First-principles data

[PET-OMat-S (machine-learned potential)] Mn4Pt5 (I4/mmm) (remark: not the ground state): cell volume per atom = 15.1 A^3/atom
[r2SCAN meta-GGA] Ti3Pt2NiGe3 (P3m1): reciprocal of the direction-averaged inverse hole effective mass = 0.762 mₑ